Calculated properties

amorphous InGaZnO4 (cooled at 3 K/ps), Zn atom (bonded to 5 O; 3.89 Å from the defect) at interstitial H (charge -1; as a hydroxyl; nearest metals Ga at 2.4 Å, Ga at 2.4 Å, Zn at 2.6 Å, Ga at 3.2 Å and Ga at 3.3 Å) by r2SCAN (remark: not checked against measurements; a learned potential made the glass; it may ionize in a larger cell; metals trap two of the electrons, and in HSE06 such forms are almost never as stable as charge +1; without the cell's charged background, about 0.2 eV higher per unit of positive charge; with the core hole its sign may differ) -> Zn 1s binding energy shift in the initial-state approximation, relative to the Zn mean in the pristine film 0.01 eV, defect-induced initial-state shift in the Zn 1s binding energy of the same atom 0.17 eV
sandwich of non-crystalline ZrO2 between TiN(001) slabs (oxygen content raised by 5.2 atoms per nm²), Zr atom (bonded to 5 O at 2.05 to 2.18 Å and 1 N at 2.72 Å; 2.4 Å from the defect's centre; 2.7 Å into the amorphous ZrO2 from the electrode's outer plane) at an O vacancy (1.9 Å into the amorphous ZrO2 from the electrode's outer plane) in a stack by r2SCAN ΔSCF (remark: atoms' shifts narrowly missed their lab check; one small model of the interface; a lower structure may be missing; a final state screened by an electron from the metal, up to 1 eV under the poorly screened one; the oxide's binding energies are probably too high) -> E_B^F(Zr 3d, solid) − E_B^V(Zr 3d, ZrF4 gas) -9.42 eV
adsorbed Ir(C2H4)2(acac) on iridium (111) carrying 11.2 Al adatoms/nm², 1.61 nm² cell, acac: acetylacetonate by optB88-vdW//rev-vdW-DF2 (remark: the same calculation in rev-vdW-DF2 missed its lab check on clean surfaces; the surface itself rearranges; an adsorbed state may be short-lived; the search may have missed a lower arrangement of the layer) -> ΔE_ads (negative for stable adsorption) -3.87 eV
HfH(cyclo[CCHCHCHCH])Cp adsorbed on Hf/N-terminated HfN(100) by optB88-vdW//rev-vdW-DF2 (remark: the same calculation in rev-vdW-DF2 missed its lab check) -> formation energy with Hf(s), CH4(g) and H2(g) as reference states 7.37 eV
monoclinic hafnium dioxide, Nb–Y defect pair (Nb_{Hf}–Y_{Hf}), charge -1, spin 1/2, about C1 symmetry, nucleus: O with 1 Nb at 2.02 Å and 2 Hf at 2.07 to 2.12 Å, 2.02 Å from the atom with the most spin by PBEsol on HSE06 geometries -> isotropic ¹⁷O hyperfine constant A_iso 3.97 MHz, uniaxial hyperfine constant b of the oxygen-17 nucleus (A∥ = a + 2b) -3.51 MHz, local spin population from Voronoi analysis 0.034 electrons
cubic gold in Fm-3m, Sb_Au at the 60° 1/2⟨110⟩ dislocation, Burgers vector 1/2⟨110⟩, line along ⟨110⟩, glide plane (111), one defect per 8.7 Å of line by RPBE on PBEsol geometries (remark: the same calculation in r2SCAN missed its lab check in other metals) -> E_b to the dislocation, positive if attractive 0.21 eV
a shorted capacitor of tetragonal (P4mm) BaTiO3 (001) on SrO-ended SrRuO3(001) and under SrO-ended SrMoO3(001), 17 cation planes thick, ending in TiO2, cubic perovskite SrRuO3 and cubic perovskite SrMoO3 strained to fit the film, abrupt single-domain model, polarized away from the top interface, planes counted from the interface that the polarization points away from by r2SCAN+rVV10 (remark: not checked against measurements) -> out-of-plane polar displacement of cations relative to anions in cation layer 13 0.13 Å, out-of-plane polar displacement of cations relative to anions in cation layer 14 0.11 Å, out-of-plane polar displacement of cations relative to anions in cation layer 15 0.13 Å, out-of-plane polar displacement of cations relative to anions in cation layer 16 0.12 Å, out-of-plane polar displacement of cations relative to anions in cation layer 17 0.09 Å
thermal ALD of Ru on Ru(10-11) using Ru(Me-amd)2(CO)2 and H2, doses: 10 Pa for 2 s then 100 Pa for 10 s, with 5 s purges, Me-amd: N,N'-dimethylacetamidinate by a mean-field microkinetic model on r2SCAN+rVV10//rev-vdW-DF2 (worse than guessing on published processes) (remark: this model missed its lab check; the precursor already loosens a ligand as it lands; the model has no sink for the precursor's carbon, so any that stays limits growth; no growth of Ru, with solid C favoured; that may be false, as this functional puts deposition too far uphill) -> net growth per cycle of ruthenium at a deposition temperature of 100 °C 0.037 atoms/nm²
the aqueous cleavage of the In-O bond of In(OH)2(H2O)-OIn(OH)2(H2O) (a cluster model of In2O3) by oxalic acid, 3 further explicit waters, etchant at 1 mol/L, a path on which the metal first binds the new group by LC-ωPBE-D3(BJ)/SMD//B3LYP-D4 (remark: this method missed its lab check; includes the metal's uptake of water; the metal may hold too few waters; forms with a further bridge, which can be much lower, were left out) -> G_rel of the reactant complex (RC) at 25 °C, with the infinitely separated reactants set to zero -105.9 kJ mol⁻¹, G(TS1) − G(separated reactants) for In–O formation at 25 °C -81.9 kJ mol⁻¹, ΔG‡(TS2) with respect to the separated reactants for In–O bond formation at 25 °C -100.3 kJ mol⁻¹
single Co adatom on Zr-substituted Cu(111) (Zr in 1/4 of the top layer) by transition-state theory on RPBE with r2SCAN+rVV10's prefactor (remark: not checked against measurements; the adatom is metastable, as it's lower once it enters or rearranges the surface; functionals disagree on its spin; the added element's arrangement is assumed; the prefactor is assumed, and may be tenfold off) -> rate constant k_ex(25 °C) per path for exchange with a surface atom 27000 s⁻¹, rate constant k_ex(100 °C) per path for exchange with a surface atom 1.2e+06 s⁻¹, rate constant k_ex(250 °C) per path for exchange with a surface atom 9.3e+07 s⁻¹, rate constant k_ex(400 °C) per path for exchange with a surface atom 1e+09 s⁻¹
amorphous Ga-Zn mixed oxide with a molar Ga-to-Zn ratio of 5:1, Ga atom (bonded to 4 O; 2.82 Å from the defect) at interstitial H (charge -1; as H on metal; nearest metals Zn at 1.6 Å, Ga at 1.8 Å, Ga at 2.7 Å, Ga at 2.8 Å and Ga at 2.8 Å) by r2SCAN (remark: not checked against measurements; a learned potential made the glass; usually not the lowest form at this charge; without the cell's charged background, about 0.2 eV higher per unit of positive charge; with the core hole its sign may differ) -> Ga 1s binding energy shift in the initial-state approximation, relative to the Ga mean in the pristine film 0.14 eV, defect-induced initial-state shift in the Ga 1s binding energy of the same atom -0.09 eV
hydroxylated α-Al2O3(0001), with 15.3 bridging OH per nm², band of the O-H stretch of hydrogen-bonded OH bonded to two Al and Hf (2 modes per cell) at the reacting site after the step O-H* + HfBr4 → O-HfBr3* + HBr, 1.4 nm² cell by r2SCAN+rVV10 (remark: such values missed their lab check in r2SCAN+rVV10; the product may have lower forms; rough for a hydrogen-bonded group) -> anharmonicity-corrected wavenumber (Morse model) 3141 1/cm
Si0.5Ge0.5(100) fully covered by OH–Si–Ge–H dimers, with the adsorbates on alternating sides of the row, etch step (*GeH)(*Si)2Si(OH) + HF(g) + H2O(g) → (*GeH)(*Si)SiF(OH) + *SiH + H2O(g) (HF breaking the Si-Si back bond, with H2O as the proton's relay), at the Si that starts bonded to O at 1.66, Si at 2.35, Si at 2.36 and Ge at 2.47 Å, whose 2.35 Å bond breaks, 1.22 nm² cell by r2SCAN+rVV10 (remark: not checked against measurements; one random arrangement of the alloy) -> total binding energy of the two coadsorbed reactants relative to the free molecules and surface (negative if bound) -1.34 eV, energy of reaction for the most favourable site examined, with reactants and products at infinite separation -1.04 eV
Zn2SnO4 (P4122) doped with Mo on 3.12% of the Zn sites (7.7×10²⁰ cm⁻³), periodic array of neutral dopants, site beside 6 O, at the undoped r2SCAN lattice, no spin-orbit coupling by TASK on r2SCAN geometries (remark: not checked against measurements) -> total magnetic moment per dopant 3.03 Bohr magnetons, Mo local moment 2.64 Bohr magnetons, magnetic moment on the ligands of Mo -0.02 Bohr magnetons
aqueous conversion of [Ba(C4H5O6)(H2O)8]⁺ (tricapped trigonal prismatic, singlet, ligand bound by 1 carboxyl O, protonated at alcohol O ×2 and carboxyl O) to [Ba(C4H5O6)(H2O)7]⁺ (dodecahedral, singlet, ligand bound by 1 carboxyl O, protonated at alcohol O ×2 and carboxyl O), balanced by liquid water; ligand, in any protonation state: L-tartrate by PBE0-D3(BJ)/SMD//B3LYP-D4 with no outer waters (remark: not checked against measurements) -> ΔG°(25 °C) -2.6 kJ mol⁻¹
TaAs in I41md, free-standing 1.17 nm thick (001) film, 8 atomic layers, unlike faces with the top one Ta-terminated, with 8.4 O atoms/nm² adsorbed in an ordered layer on the top face by RPBE on rescaled r2SCAN geometries -> DOS(E_F) normalised by the number of atoms in the conductor 0.267 states/(eV atom)
orthorhombic platinum monosilicide in Pnma, free-standing (010) nanofilm (thickness 1.45 nm), 8 atomic layers, 300 K, current along [100], by projection on atomic spheres by r2SCAN -> relative contribution of atomic layer 1 from the top (platinum and silicon) to the ballistic conductance 16.2 %, relative contribution of atomic layer 2 from the top (platinum and silicon) to the ballistic conductance 12.0 %, relative contribution of atomic layer 3 from the top (platinum and silicon) to the ballistic conductance 11.3 %, relative contribution of atomic layer 4 from the top (platinum and silicon) to the ballistic conductance 10.5 %
Ge vacancy defect near the (001) Ge/HfO2 interface, 3.2 Å into the Ge from interface 1, the upper (001) face of Ge against HfO2, at a site bonded to 4 Ge by TASK (remark: one site in one model; a metastable level in HSE06; includes a wider rearrangement of the stack; an unsure charge correction; the same calculation in HSE06 missed its lab check) -> ε(+1/0) − E_VBM, Ge 0.68 eV
free-standing ZrO2 slab (parent phase: polar orthorhombic Pca21, orientation: (001), cation layers: 6), polar axis c, 1×2 cell, with 2 × (OH⁻ added on the positive face and H⁺ added on the negative face), doped with 1 Ce for Zr per 53 Å² cell, dopants in the middle layers by r2SCAN+rVV10 (remark: not checked against measurements; sensitive to the arrangement of H; its sign can depend on which middle layer the dopants took) -> doping-induced change in the vacuum level difference (positive polar surface minus negative polar surface) 0.22 eV
amorphous Ga-Zn oxide (Ga:Zn = 1:2), Zn atom (bonded to 3 O; to 4 O without the defect; 2.31 Å from the defect) at an O vacancy holding two H (charge +2; as one H on metal and a hydroxyl; the missing O was bonded to 1 Ga and 3 Zn; nearest metals Ga at 1.7 Å, Zn at 2.1 Å, Zn at 2.3 Å, Zn at 2.9 Å and Ga at 3.4 Å) by r2SCAN (remark: not checked against measurements; a learned potential made the glass; without the cell's charged background, about 0.2 eV higher per unit of positive charge; with the core hole its sign may differ) -> Zn 1s binding energy shift in the initial-state approximation, relative to the Zn mean in the pristine film 1.30 eV, defect-induced initial-state shift in the Zn 1s binding energy of the same atom 1.01 eV
MgO in Fm-3m, Zn on Mg's site, charge +1, spin 1/2, about D2h symmetry, nucleus: O with 6 Mg at 2.09 to 2.12 Å, 3.01 Å from the atom with the most spin, mean of 4 alike by HSE06 -> isotropic ¹⁷O hyperfine constant A_iso -0.66 MHz, uniaxial hyperfine constant b of the oxygen-17 nucleus (A∥ = a + 2b) -1.85 MHz, eQV_zz/h at the ¹⁷O nucleus -0.37 MHz, EFG asymmetry parameter η 0.52, local spin population from Voronoi analysis 0.010 electrons, N_p↑ − N_p↓ in the atom's PAW sphere 0.009 electrons
In atom dissolved interstitially in amorphous CaMgSi2O6, charge 0, mean over cells' lowest sites by r2SCAN+rVV10 on r2SCAN geometries (remark: not checked against measurements; a learned potential made the glass) -> solution energy referenced to bulk In 2.35 eV, E_sol (ref. free In atom) -0.30 eV
transition state of the gas-phase protolysis MoHCp2(OH) + H2O → MoCp2(OH)2 + H2, singlet path by ωB97X-D3(BJ) -> breaking Mo–H bond length 1.83 Å, Mayer bond order of the scissile molybdenum–hydrogen bond 0.51, breaking H–O bond length 1.28 Å, Mayer bond order of the scissile hydrogen–oxygen bond 0.35, length of the forming Mo–O bond 2.08 Å, Mayer bond order between the bond-forming Mo and O atoms 0.65
Sb diffusion along the Rh(111)/Ti-terminated TiN(111) coincidence interface, matched at 16:13 surface cells, rotated by 13.9°, TiN strained by -0.4% and -0.4% by PBEsol (remark: the same calculation in r2SCAN missed its lab check; an idealized interface) -> Sb–V pair migration energy along [-101] (Rh sites) 2.15 eV, Sb–V pair migration energy along [1-21] (Rh sites) 2.15 eV
In atom dissolved interstitially in amorphous Zr41Si11N48, relaxed from the largest voids, mean over sites by RPBE on r2SCAN geometries (remark: the same calculation in r2SCAN missed its lab check; a learned potential made the glass; the glass settled further at some sites; other atoms move most in some hops; single hops understate the barrier to diffusion) -> minimum migration energy for one hop 0.84 eV, dissolution energy at the saddle point of the lowest-barrier hop, relative to bulk In 2.49 eV
monoclinic zirconium oxide in P2_1/c, Ta–H defect pair (Ta_{Zr}–H_{i}), charge -1, C1 symmetry, atom: the defect's H, with 1 Ta, 3 O and 1 Zr as neighbours by r2SCAN -> maximum eigenvalue of the atom's 3×3 on-site Hessian block (all other atoms frozen) 11.0 eV/Å², intermediate principal value of the onsite force-constant tensor Φ_ii (all other atoms clamped) 5.71 eV/Å², on-site force constant along the softest direction (all other atoms fixed) 3.24 eV/Å², decrease in harmonic zero-point energy on replacing hydrogen with deuterium 70 meV
bare Ta(110), reaction CCTBA → CO* + C11H10Co2O5* (dissociative adsorption), 1.23 nm² cell by rev-vdW-DF2//r2SCAN+rVV10 (remark: not checked against measurements) -> adsorption energy prior to reaction, negative for binding -8.81 eV, reaction energy from separated reactants to product -8.75 eV
clean InAs(110), reaction PH3(g) → PH2* + H* (dissociative adsorption; PH2 goes to the In atom and H to the As atom) at two bonded surface atoms (bare In and bare As), 1.57 nm² cell by transition-state theory on rev-vdW-DF2//r2SCAN+rVV10 (remark: r2SCAN+rVV10 missed its lab check on barriers) -> log₁₀ of the rate of crossing the barrier from the gas, per free site, in s⁻¹, at p = 1 Torr and T = 400 °C -3.2, log₁₀ of the rate of crossing the barrier from the gas, per free site, in s⁻¹, at p = 1 Torr and T = 550 °C -2.0, log₁₀ of the rate of crossing the barrier from the gas, per free site, in s⁻¹, at p = 1 Torr and T = 700 °C -1.2, log10 of the rate constant in s⁻¹ from the adsorbed state at 400 °C 2.8, log10 of the rate constant in s⁻¹ from the adsorbed state at 550 °C 4.5, log10 of the rate constant in s⁻¹ from the adsorbed state at 700 °C 5.7
amorphous mixed oxide of indium, gallium and zinc in the atomic proportions 1:3:6, Ga atom (bonded to 4 O; 3.87 Å from the defect) at an O vacancy (charge 0; the missing O was bonded to 1 Ga and 2 Zn; nearest metals Zn at 1.3 Å, Ga at 1.6 Å, Ga at 2.8 Å, Zn at 2.9 Å and Zn at 3.4 Å) by HSE06 on r2SCAN geometries (remark: such values missed their lab check; a learned potential made the glass; the sign means little, as η is near 1) -> nuclear quadrupole coupling constant C_Q of ⁷¹Ga 17.9 MHz
amorphous In-Ga mixed oxide with a molar In-to-Ga ratio of 1:2, O atom (bonded to 1 In and 3 Ga at 1.91 to 2.16 Å), defect-free, quenched sample 5 by LAK on r2SCAN geometries (remark: such values missed their lab check; a learned potential made the glass) -> ¹⁷O C_Q -1.75 MHz
the gas-phase protolysis Pt(CH2CHCH2)2 + HBr → Pt(CH2CHCH2)Br + CH3CHCH2 by PBE0-D3(BJ)//ωB97X-D3(BJ) (remark: the same calculation in ωB97M-V missed its lab check on transition metals' reaction enthalpies) -> enthalpy change from reactants to products at 298 K -38.6 kJ mol⁻¹
Si dangling bond with mixed back-bonding (two O, one Si) near SiO2-covered Si(111), 1.4 Å into the amorphous SiO2 from interface 1, total charge 0, reaction: Si• + H2O → Si-OH + H by HSE06 (remark: one path at one site in one model; the bonds that change differ from those named; the released atom ends up bonded, not free; an end point may not be fully relaxed; only one step of a longer route, starting from an intermediate; not checked against measurements) -> transition-state energy relative to the isolated neutral dangling bond and gas-phase H2O -0.29 eV